rev-vdW-DF2 predicts that 1,3-dimethylimidazol-2-ylidene adsorbed on Co(0001), with a full layer of H in fcc hollows (coverage 1.19 per nm², reacted: C5H9N2 (with H from the surface, unbound)) (remark: not checked against measurements; other products may be lower) has a ΔE_ads, reactive, from the gas phase (exothermic < 0) of -1.50 eV.
scalar-relativistic r²SCAN gives a pair of neutral Ni and Ru atoms in vacuum (in the lowest electronic state located) an ε_HOMO(R = 1.3 Å) of -4.23 eV, an ε_HOMO(R = 1.4 Å) of -4.18 eV, an ε_HOMO(R = 1.5 Å) of -3.88 eV, an ε_HOMO(R = 1.6 Å) of -4.16 eV, an ε_HOMO(R = 1.8 Å) of -3.90 eV and an ε_HOMO(R = 2 Å) of -3.85 eV.
DFT-LDA predicts that polar orthorhombic (Pca21) Hf0.5Zr0.5O2 with Y on 6.25% of the cation sites and Ta on 6.25% of the cation sites ((001)-oriented film, ε = +2% (biaxial), one Hf14Zr14Y2Ta2O64 special quasirandom structure, monodomain, x1 along the long cell axis, x3 along P referenced to fluorite) (remark: not checked against measurements) has an elastic stiffness constant C44 of 85 GPa, an elastic stiffness constant C55 of 80 GPa and an elastic stiffness constant C66 of 112 GPa.
PBEsol Born charges predicts that the cell's unreacted N-H bonds (22, held in place) around the step N-H* + SiMe2(NMe2)2 → N-SiMe2(NMe2)* + HNMe2 on β-Si3N4(0001) with 6.0 NH2/nm² and 6.0 NH/nm² (lateral cell size 1.5 nm²) (remark: not checked against measurements; the product may have lower forms; rough, from few k-points) has a summed IR stretch intensity (after the step, E ⊥ surface) of 197 km/mol.
DFT (r2SCAN) gives interstitial hydrogen in amorphous indium gallium zinc oxide (In:Ga:Zn = 5:1:6) (defect charge -1, hydroxyl bridging Zn and In via its O, with bonds of 1.94 and 2.14 Å respectively, H to next O 2.04 Å) (remark: a learned potential made the glass; this method's wavenumbers just missed their lab check) a calculated harmonic O-H stretch frequency of 3535 1/cm, an O–H bond length of 0.976 Å and a net charge on H by Bader partitioning of 0.59 e.
r²SCAN+rVV10 predicts that an S atom (bonded to H and C, and to Ru of the surface; donating an H bond to O) of intact adsorbed MeSH on Ru(0001) surface with a 1/4 ML p(2×2) oxygen adlayer in hcp hollow sites (θ = 0.99 nm⁻²) has a S–H bond length of 1.35 Å, a S–C bond length of 1.82 Å, a length of the S-Ru bond to the substrate of 2.39 Å, a H···A contact length of the donated hydrogen bond (A = O) of 2.23 Å and a perpendicular height above the outermost heavy atom of the adsorbate-free substrate of 1.2 Å.
LAK + Boltzmann transport with a constant mean free path predicts that cubic Laves phase Al2Lu in Fd-3m (at the r2SCAN equilibrium geometry) (remark: the same calculation in r2SCAN missed its lab check) has a weak-field ordinary Hall coefficient at 295 K of 3.09 ×10⁻¹⁰ m³/C.
rev-vdW-DF2 predicts that the elementary step TaI5(ads) + H(ads) → TaI4(ads) + HI(ads) on the Si-terminated (10-12) surface of TaSi2 (remark: this method puts whole depositions too far uphill) has an energy of reaction with all species adsorbed separately of 0.36 eV.
PBEsol on HSE06 geometries predicts that a native Zr interstitial (Zr_i) in monoclinic ZrO2 (charge +1, spin 1/2, about C1 symmetry, nucleus: Zr with 7 O at 2.13 to 2.29 Å and 1 Zr at 2.76 Å, 2.76 Å from the atom with the most spin) (remark: hardly checked against measurements for such a metal; much of the isotropic part may be the PAW potential's error; the isotropic part is numerically unsure by about 3 MHz; the orbital term is left out, and may be large; the isotropic part lacks core polarization) has an isotropic component of the ⁹¹Zr hyperfine tensor of -10.8 MHz.
PBEsol at r²SCAN's lattice gives the O-O pair (O_i–O_i) in diamond cubic Si (charge 0, Cs symmetry, local vibrational mode: the 3rd highest of 4) a harmonic frequency calculated in the 64-atom host supercell with one k-point of 691 1/cm.
HSE06 on r²SCAN geometries gives an O atom (bonded to 3 In and 1 Ga; 3.48 Å from the defect) at interstitial H (charge -1; as a hydroxyl; nearest metals Zn at 2.2 Å, In at 2.5 Å, In at 2.7 Å, Ga at 3.3 Å and Ga at 3.3 Å) in a-InGaZnO (In:Ga:Zn = 3:1:2) (remark: such values missed their lab check; a learned potential made the glass; the structure isn't a minimum in HSE06; it may ionize in a larger cell; metals trap two of the electrons, and in HSE06 such forms are almost never as stable as charge +1; includes a lasting rearrangement of the glass) a C_Q (e²qQ/h) of ¹⁷O of -3.43 MHz.
transition-state theory on rev-vdW-DF2//r²SCAN+rVV10 gives the reaction O-H* + Hf(NMe2)4 → O-Hf(NMe2)3* + HNMe2 (Hf(NMe2)4 = tetrakis(dimethylamido)hafnium) at a full inhibitor layer of aniline (bound by aniline + OH* → C6H6N* + H2O; 3.8 per nm²), less one molecule per cell, on native-oxide model for ruthenium consisting of a disordered RuO2 layer on Ru(0001) with 3.8 OH per square nanometre (1.57 nm² surface unit cell, gas-phase pressure of 10 Pa) (remark: not checked against measurements; from a constrained structure, not a true saddle; its electronic state is in doubt; one patch of a glass that a learned potential made; the top may be a constrained point on the way into the layer; with estimated vibrations) a decadic logarithm of the rate coefficient in s⁻¹ for reaction out of the adsorbed state at 250 °C of 3.4.
PBEsol + dilute-defect thermodynamics predicts that an Al vacancy (V_Al) in monoclinic Al1 Cu1 in C2/m (Al sublattice 4i, first neighbor Cu, first-neighbor distance 2.50 Å, cell choice β = 125°) (remark: not checked against measurements) has an effective defect formation energy in the stoichiometric compound at low temperature of 1.72 eV.
DFT (PBEsol) predicts that orthorhombic antipolar Hf0.5Zr0.5O2 (space group No. 61, Pbca) containing scandium on 3.12% and tantalum on 3.12% of its cation sites (stress-free, Hf15Zr15ScTaO64 SQS supercell, one configuration) (remark: not checked against measurements) has a relative energy (polar Pca2_1 phase = 0) of -13.9 meV per formula unit.
ωB97M-V//ωB97X-D3(BJ) gives gaseous Y(SH) (name: (sulfanyl)yttrium) (remark: not checked against measurements) a vertical ionisation energy (VIE) of 6.41 eV, an adiabatic ionization energy of 6.39 eV, a vertical electron affinity of 0.39 eV, an adiabatic electron affinity (AEA) of 0.48 eV and a VDE (anion) of 0.50 eV.
r²SCAN+rVV10//rev-vdW-DF2 predicts that scission of chemisorbed SiH into H and Si adatoms on Si-terminated CoSi2(111) (remark: not checked against measurements) has an energy of reaction with all species adsorbed separately of 0.19 eV.
r²SCAN-D4//ωB97X-D3(BJ) gives gaseous FeH (name: iron monohydride) (remark: not checked against measurements) a vertical ionisation energy (VIE) of 7.68 eV, an adiabatic ionization energy of 7.69 eV, a vertical electron affinity of 0.87 eV, an adiabatic electron affinity (AEA) of 0.92 eV and a VDE (anion) of 0.99 eV.
harmonic transition-state theory on rev-vdW-DF2 predicts that the reaction HBr* → Br* + H* on Si-terminated C54-TiSi2(111) precovered with 8.8 Br per nm² (simulation cell of 1.36 nm² in the surface plane) (remark: this method missed its lab check on clean surfaces' barriers; the surface itself rearranges; the layer has a lower arrangement that the search missed; the layer rearranges into a higher form than its reference, and a lower one may exist; the search may have missed a lower arrangement of the layer; may include a further rebuilding of the surface; the layer is metastable) has a 300 °C reverse rate constant per site at unit coverages, log10(k/s⁻¹) of -3.3.
RPBE gives missing O atom near the interface of a GeO2 film on Ge(001) (0.6 Å into the amorphous GeO2 from interface 1, total charge 0, reaction: Ge-Ge + HF → Ge-F + H-Ge) (remark: one path at one site in one model; the bonds that change differ from those named; may include a change elsewhere in the stack; not checked against measurements) a relative energy of the initial state (zero: separated neutral site and HF gas molecule) of 0.10 eV and a transition-state energy relative to the isolated neutral site and gas-phase HF of 0.83 eV.
HSE06 on r²SCAN+rVV10 geometries predicts that polar orthorhombic (Pca21) Hf0.5Zr0.5O2 with La on 12.5% of the cation sites and compensating vacancies on 3.12% of the O sites ((001) film at +2% biaxial strain, one quasi-random Hf14Zr14La4O62 cell) (remark: not checked against measurements; the polar phase is strongly distorted) has a theoretical electronic band gap (counting any defect levels) of 5.22 eV.
transition-state theory on rev-vdW-DF2//r²SCAN+rVV10 predicts that the reaction NH2* → NH* + H* (decomposition of an adsorbed fragment; the group's H moves to a surface Si atom that is two bonds from its site) at two neighbouring atoms of a step's edge (Si-NH2 and bare Si) on 4H-SiC(000-1) with bilayer-height steps and H termination away from the reaction site (2.62 nm² slab cell) (remark: r2SCAN+rVV10 missed its lab check on barriers) has a base-10 logarithm of the barrier-crossing rate constant in s⁻¹ at 1100 °C of 7.3, a base-10 logarithm of the barrier-crossing rate constant in s⁻¹ at 1350 °C of 8.2 and a base-10 logarithm of the barrier-crossing rate constant in s⁻¹ at 1600 °C of 8.8.
HSE06 on r²SCAN geometries gives an O atom (bonded to 1 In, 1 Ga and 1 Zn; 2.00 Å from the defect) at interstitial H (charge +1; as a hydroxyl; nearest metals Ga at 2.3 Å, Zn at 2.5 Å, In at 2.6 Å, Ga at 2.8 Å and Zn at 3.4 Å) in low-density a-InGaZnO4 (ρ = 5.24 g/cm³) (remark: such values missed their lab check; a learned potential made the glass; includes a lasting rearrangement of the glass) a C_Q (e²qQ/h) of ¹⁷O of 4.63 MHz.
ωB97M-V//r²SCAN+rVV10 predicts that the reaction C2H2(g) → C2H2* (addition to dangling bonds; one C atom bonds to each site) at two neighbouring top atoms (bare C and bare C) on (111) surface of diamond covered with hydrogen except at the reaction site (0.88 nm² slab cell) (remark: r2SCAN+rVV10 missed its lab check on barriers; a spin crossing wasn't calculated; a structure isn't fully relaxed; its electronic state is in doubt) has a ΔE‡ measured from the infinitely separated reactants of -0.11 eV.
DFT (r2SCAN) gives a Fe-for-B substitution (Fe_B) in zinc-blende BN (ground-state structure at each charge state q) (remark: not checked against measurements) a relaxation volume in charge state 0 of 10.2 Å³, a rate of change of formation energy with (001) in-plane biaxial tensile strain at charge 0 of -392 meV/% and a formation energy change per unit tensile strain under [110] uniaxial stress, defect charge 0 of -197 meV/%.
r²SCAN with spin–orbit coupling + Boltzmann transport with a constant mean free path gives AlB2-type CaGa2 in P6/mmm (r2SCAN structure) (remark: the same calculation in r2SCAN missed its lab check; the lattice has imaginary phonons at 295 K in one or more functionals; a component's sign depends on the scattering that is assumed) an ordinary RH (B ∥ a, B → 0, 295 K) of 0.092 ×10⁻¹⁰ m³/C, a RH (ordinary, B → 0, B ∥ c, T = 295 K, negative if electron-like) of 8.50 ×10⁻¹⁰ m³/C and an ordinary ⟨RH⟩ (295 K, B → 0, orientation average) of 2.90 ×10⁻¹⁰ m³/C.
r²SCAN ΔSCF predicts that an O atom (bonded to 1 Ti at 1.91 Å and 2 Zr at 2.07 to 2.14 Å; bonded to the added Ti; 4.3 Å into the monoclinic ZrO2(010) from the electrode's outer plane) at Ti on Zr's site (3.0 Å into the monoclinic ZrO2(010) from the electrode's outer plane) in a stack of monoclinic ZrO2(010) between TiN(001) electrodes with 5.5 more O per nm² (remark: atoms' shifts narrowly missed their lab check; one small model of the interface; the shift's zero is unsure by a few tenths of an eV) has a BE(O 1s) − mean BE(O 1s in defect-free monoclinic ZrO2(010), 3–5.5 Å from the metal) of -0.41 eV.
ωB97M-V/SMD//B3LYP-D4 gives the aqueous cleavage of the Si-O bond of Si(OH)3-OCH3 (a cluster model of deposited SiO2) by water (3 further explicit waters, in pure water, associative path) (remark: this method missed its lab check) a gas-phase electronic contribution to ΔG‡ at 25 °C of 35.5 kJ/mol, a contribution of implicit solvation to the free energy of activation at 25 °C of -3.9 kJ/mol, a ZPE part of the Gibbs barrier (25 °C) of 7.1 kJ/mol, a thermal enthalpy term ΔH‡_therm of the Gibbs energy of activation at 25 °C of -6.5 kJ/mol and an entropic contribution (−TΔS‡) to the Gibbs free energy of activation at 25 °C of 56.5 kJ/mol.
harmonic transition-state theory on RPBE//rev-vdW-DF2 gives the reaction Hf(N(CH3)2)2(NH2)* + H* → Hf(N(CH3)2)(NH2)* + HN(CH3)2* on Hf/N-terminated HfN(100) (remark: the program warned about an electronic state; a lower minimum lies just before the saddle; only an estimate, as no saddle converged) a log10 of the forward rate constant in s⁻¹ at 200 °C, per site at unit coverages of 1.9, a log10 of the forward rate constant in s⁻¹ at 300 °C, per site at unit coverages of 4.1 and a log10 of the forward rate constant in s⁻¹ at 400 °C, per site at unit coverages of 5.7.
DFT (PBEsol) gives perovskite-type SrHfO3 in which niobium replaces 1 of the hafnium atoms and nitrogen replaces 1 of the oxygen atoms in 8 formula units (most stable configuration found, fully relaxed cell, P1 symmetry) (remark: not checked against measurements) a frequency of the lowest optical mode at Γ in the 40-atom cell without LO-TO splitting of 67 1/cm and a highest Γ-point optical phonon frequency (40-atom cell, without LO-TO splitting) of 891 1/cm.
HSE06+rVV10 on r²SCAN+rVV10 geometries gives isolated manganese atom on a free-standing hexagonal BN monolayer with a single nitrogen vacancy (binding site reached from above, in-plane periodic sheet, 71 atoms per cell excluding the adatom) a HOMO level, with the atom-side vacuum level as zero of -3.89 eV and a lowest unoccupied level relative to vacuum on the atom side of -2.55 eV.
harmonic transition-state theory on r²SCAN+rVV10//rev-vdW-DF2 gives the reaction cyclo[CH(SiH2)CHCHCHCH]* → cyclo[CH(SiH)CHCHCHCH]* + H* on Si-terminated PtSi(011) (axes b < a < c) (remark: the same calculation in rev-vdW-DF2 missed its lab check on barriers; the barrier may be too low, as DFT didn't follow the whole path) a base-10 logarithm of the forward reaction rate constant in s⁻¹ at 200 °C of 5.5, a base-10 logarithm of the forward reaction rate constant in s⁻¹ at 300 °C of 6.9, a base-10 logarithm of the forward reaction rate constant in s⁻¹ at 400 °C of 7.8 and a 300 °C reverse rate constant per site at unit coverages, log10(k/s⁻¹) of 3.8.
PBEsol on r²SCAN+rVV10 geometries predicts that a substrate-free Hf0.5Zr0.5O2 film with a thickness of 8 cation layers, cut parallel to the (111) plane of the polar Pca21 crystal (4 H2O adsorbed for every 45 Å² of each face, alternately stacked Hf and Zr planes, polar direction parallel to c) (remark: the same calculation in r2SCAN+rVV10 missed its lab check; includes the effect of the field from its faces' net charge) has a mean H2O uptake energy per molecule, relative to the adsorbate-free film (negative if downhill) of -1.155 eV.